Simulation summary

ωB97M-V//ωB97X-D3(BJ) run on cleavage of the ReO–NH₂ bond in gas-phase ReO(NH₂) (remark: not checked against measurements; a ground state's spin is unsure; lacks the spin-orbit correction) finished: BDE(0 K) = 4.21 eV
B2GP-PLYP-D3(BJ)//ωB97X-D3(BJ) run on gas-phase dissociation ZrMeCl2 → ZrMeCl + Cl (remark: not checked against measurements; a ground state's spin is unsure) finished: BDE(0 K) = 5.43 eV
PBE0-D3(BJ)//ωB97X-D3(BJ) run on cleavage of the GeH–GeH₃ bond in gas-phase GeH(GeH₃) (remark: not checked against measurements) finished: BDE(0 K) = 2.34 eV
PBE0-D3(BJ)//ωB97X-D3(BJ) run on vapor-phase elimination of atomic F from MnF₄ to give MnF₃ (remark: not checked against measurements) finished: BDE(0 K) = 2.29 eV